DFT results

When a freestanding HfO2 membrane with (101) faces and 6 cation layers, derived from the tetragonal P42/nmc polymorph (indexed to lattice parameters 3.6, 3.6 and 5.2 Å, clean slab, each 45 Å² surface cell containing 1 O vacancy and 1 Ba on second-cation-layer Hf sites) is calculated with r2SCAN+rVV10 (remark: not checked against measurements; the doped film is only metastable), the mean Ba ECoN is 8.5, the mean distance from Ba to its bonded neighbours is 2.611 Å, the average Bader effective charge of Ba is 1.54 e, the closest Ba-to-O-vacancy distance is 1.78 Å and the mean per-bond change in bond vector at large distances from the dopants is 0.05 Å.

We ran RPBE on C at the Σ19 (116)[1-10] symmetric tilt grain boundary in bcc Mo (1.63 solute atoms per nm²) (remark: the same calculation in r2SCAN missed its lab check) and found that its min. E_seg, E(most stable segregation site) − E(most stable site in bulk Mo) is -2.24 eV.

When the N self-interstitial (N_i) in hexagonal gallium(III) nitride (charge +1, spin 1, about Cs symmetry, nucleus: Ga with 4 N at 1.90 to 1.96 Å, 1.96 Å from the atom with the most spin, mean of 3 alike) is calculated with PBEsol on HSE06 geometries (remark: the isotropic part lacks core polarization), the isotropic hyperfine parameter a(⁶⁹Ga) is 61.3 MHz and the b(⁶⁹Ga) (axial hf term, A∥ = a + 2b) is 11.6 MHz.

When an isolated pair of neutral Na and As atoms (lowest electronic state found, head-on collision, by centre-of-mass energy) is calculated with scalar-relativistic ωB97M-V (remark: not checked against measurements), the distance of closest approach at 1 eV is 1.987 Å, the distance of closest approach at 3 eV is 1.798 Å, the distance of closest approach at 10 eV is 1.467 Å, the distance of closest approach at 30 eV is 1.159 Å, the distance of closest approach at 100 eV is 0.886 Å and the distance of closest approach at 300 eV is 0.671 Å.

We ran transition-state theory with Eckart tunneling on ωB97M-V//ωB97X-D3(BJ) on the ligand redistribution HfF4(g) + Al(C2H5)3(g) → Hf(C2H5)F3(g) + Al(C2H5)2F(g) (remark: not checked against measurements; one step's saddle wasn't found in DFT; overstated, as the saddle lies below the reactants; the pair may be trapped as a complex) and found that its log₁₀ of the second-order rate constant (cm³ molecule⁻¹ s⁻¹) in the infinite-pressure limit at 100 °C is -9.9, its log₁₀ of the second-order rate constant (cm³ molecule⁻¹ s⁻¹) in the infinite-pressure limit at 200 °C is -9.9, its log₁₀ of the second-order rate constant (cm³ molecule⁻¹ s⁻¹) in the infinite-pressure limit at 300 °C is -10.3 and its log₁₀ of the second-order rate constant (cm³ molecule⁻¹ s⁻¹) in the infinite-pressure limit at 400 °C is -10.8.

When the gas-phase reaction SiCl3(CH2CH2CH3) + HOSiH2OSiH2OH → SiCl2(CH2CH2CH3)(OSiH2OSiH2OH) + HCl (second reactant: a molecular model of a pair of neighbouring silanols; surface modeled: silica) is calculated with PW6B95-D3(BJ)//ωB97X-D3(BJ) (remark: not checked against measurements; a proton relay through the neighboring OH wasn't searched, and can be far lower; part of the path wasn't followed, so the barrier may be higher), the enthalpic barrier at 298 K from infinitely separated reactants along the singlet reaction path is 49.4 kJ mol⁻¹.

We ran DFT (PBEsol) on monoclinic Hf0.5Zr0.5O2, space group P21/c, with Ge substituted on 6.25% of the cation sublattice (in-plane lattice fixed to the polar phase's (111) plane at 0% biaxial strain, most stable orientation of this phase, one Hf15Zr15Ge2O64 special quasirandom structure) (remark: not checked against measurements; the monoclinic phase is strongly distorted) and found that its average clamped static dielectric constant is 26.7, its out-of-plane static dielectric constant at constant strain, long axis about 55° and twofold axis about 55° off the film normal, the normal lying in its acute angle is 22.8, its ⟨ε∞⟩ is 5.11, its smallest principal value of εr^S (static) is 17.5, its ε2^S (static, ε1^S ≤ ε2^S ≤ ε3^S, principal values) is 24.8 and its largest principal static εr at constant strain is 37.7.

We ran r2SCAN-D4//ωB97X-D3(BJ) on the gas-phase dissociative ionization e⁻ + n-C6H14 → nBu + C2H5⁺ + 2 e⁻ (parent molecule: hexane) and found that its thermochemical onset at 0 K is 11.59 eV.

When the gas-phase reaction Li(NEtMe) → Li + NEtMe is calculated with a collision-limit estimate on r2SCAN-D4//PBE0-D3(BJ) (remark: not checked against measurements), the log10(k∞,max/s⁻¹) at 200 °C is -7.7, the log10(k∞,max/s⁻¹) at 300 °C is -3.5 and the log10(k∞,max/s⁻¹) at 400 °C is -0.6.

When Mg-doped wurtzite ZnO with Mg on 33.3% of cation sites (film orientation (0001), -1% biaxial strain, Zn32Mg16O48 simulation cell, one quasi-random structure) is calculated with DFT-LDA (remark: not checked against measurements), the lattice parameter a is 3.173 Å and the c is 5.172 Å.

We ran hybrid DFT (HSE06) on Zr on Al's site in wurtzite AlN (P63mc) (remark: this method missed its lab check) and found that its upper limit of the stable charge-state range is 1 e and its lowest stable charge state is -1 e.

We ran LAK on r2SCAN geometries on an O atom (bonded to 3 In at 2.05 to 2.09 Å) (the lower in coupling of 2 such) in amorphous In2O3 (a-In2O3) (sample 2, generated by quenching, no defect introduced) (remark: such values missed their lab check; a learned potential made the glass) and found that its ¹⁷O C_Q is 4.75 MHz.

When a surface Ir atom (bonded to 9 Ir, and to C of the adsorbate; 0.1 Å above the adsorbate-free surface's top heavy atom; one of 2 alike) beside intact adsorbed C2H4 on bare (111)-oriented iridium surface (surface concentration Γ = 0.98 nm⁻²) is calculated with r2SCAN ΔSCF on r2SCAN+rVV10 geometries, the BE(Ir 4f7/2) relative to the Fermi edge with single-line experimental calibration is 60.43 eV, the XPS chemical shift of Ir 4f7/2 from the substrate component is -0.38 eV, the initial-state contribution to the Ir 4f7/2 core-level shift relative to the substrate peak is -0.47 eV and the Ir 4f7/2 XPS shift due to final-state effects, measured from the substrate's own peak is 0.09 eV.

We ran ωB97M-V//r2SCAN+rVV10 on dichlorobis(cyclopentadienyl)hafnium adsorbed on amorphous HfO2 surface with an OH density of 6.7 nm⁻² (1.19 nm² supercell) (remark: not checked against measurements; one patch of a glass that a learned potential made) and found that its E_ads of the molecule (negative = bound) is -1.51 eV.

We ran PBE0-D3(BJ)/SMD//B3LYP-D4 on Si–N bond cleavage by aqueous H2F3⁻ in the silicon nitride cluster model Si(NHSiH3)2(OH)-NHSiH3 (with 3 extra explicit water molecules and 1 M etchant, via an associative route) (remark: this method missed its lab check) and found that its G_rel of the reactant complex (RC) at 25 °C, with the infinitely separated reactants set to zero is 15.5 kJ mol⁻¹, its ΔG‡(TS1) vs. separated reactants (Si–F formation, 25 °C) is 50.5 kJ mol⁻¹, its ΔG(separated reactants → intermediate adduct) at 25 °C is 13.6 kJ mol⁻¹ and its Gibbs free energy change from the separated reactants to the product complex at 25 °C is -33.2 kJ mol⁻¹.

We ran rev-vdW-DF2//r2SCAN+rVV10 on the reaction Hf(CF3COO)* + F* + CF3COOH(g) → Hf(CF3COO)2* + HF(g) at a top Hf atom (originally bonded to 6 F) on HfF4(100) (1.52 nm² cell) (remark: not checked against measurements) and found that its energy of reaction for ligand uptake is -0.31 eV.

When Nb(CH3O) on the Si-terminated (10-12) surface of NbSi2 is calculated with rev-vdW-DF2, the net atoms-in-molecules (AIM) charge of the adsorbate is 0.73 e, the adsorbate-induced work function change, one adsorbate per 1.53 nm² is -0.57 eV and the harmonic ν_max of the adsorbate is 2993 cm⁻¹.

We ran RPBE//r2SCAN+rVV10 on the reaction C (second layer) + Si (top layer) → C (top layer) + Si (second layer) (direct exchange between the top two layers; the two bonded atoms swap places directly, with no adatom or vacancy to help) on H-passivated Si(001)-(2×1) with −1.5% biaxial in-plane strain (2.29 nm² surface cell) (remark: not checked against measurements) and found that its reaction energy is -0.35 eV.

When P42/nmc-phase Hf0.5Zr0.5O2 whose cation sites are 6.25% Lu and whose O sites are 1.56% vacant, the vacancies compensating the dopant (in-plane lattice fixed to the polar phase's (001) plane at -2% biaxial strain, most stable orientation of this phase, one Hf15Zr15Lu2O63 special quasirandom structure) is calculated with r2SCAN+rVV10, the V per cation is 32.61 Å³ and the mean biaxial stress (tension positive) is -7.2 GPa.

When the gas-phase dissociative electron attachment e⁻ + SiMe2(SMe) → SiMe(SMe)⁻ + CH3 is calculated with ωB97M-V//ωB97X-D3(BJ) (remark: not checked against measurements), the thermochemical onset at 0 K is 1.68 eV.

When the asymmetric 52.2° grain boundary (5 -11 3)/(-5 -9 7) (Σ31) in fluorite NiSi2 is calculated with DFT (PBEsol) (remark: not checked against measurements), the GBE is 0.94 J/m2.

When Pd5AgP (P4/mmm) ((001) surface orientation, in-plane transport direction orthogonal to [100], no grain boundaries, purely diffuse surface scattering) is calculated with r2SCAN + a Boltzmann size-effect model (remark: not checked against measurements; its bulk resistivity comes from a calculation that missed its lab check), the electrical resistivity as a 5 nm thin film at 295 K is 20.2 μΩ-cm, the electrical resistivity as a 10 nm thin film at 295 K is 15.0 μΩ-cm and the electrical resistivity as a 20 nm thin film at 295 K is 11.9 μΩ-cm.

When a vacancy on the Si sublattice (V_Si) in disilicon dinitride oxide (Cmc21) (charge 0, atom: N with 2 N at 1.30 to 1.33 Å, part of the defect) is calculated with r2SCAN ΔSCF (remark: such values missed their lab check), the N 1s initial-state CLS vs. defect-free bulk is 4.76 eV.

We ran r2SCAN+rVV10 on Ta substituting for Ge (Ta_Ge) in cristobalite-like germanium(IV) selenide (I-42d) (remark: the spin is unsure) and found that its number of singly occupied orbitals in the +1 charge state is 0.0, its number of singly occupied orbitals in the 0 charge state is 1, its number of singly occupied orbitals in the -1 charge state is 0.0, its number of singly occupied orbitals in the -2 charge state is 1, its local magnetic moment on the Ta atom in charge state 0, within its PAW sphere is 0.50 Bohr magnetons and its local magnetic moment on the Ta atom in charge state -2, within its PAW sphere is 0.46 Bohr magnetons.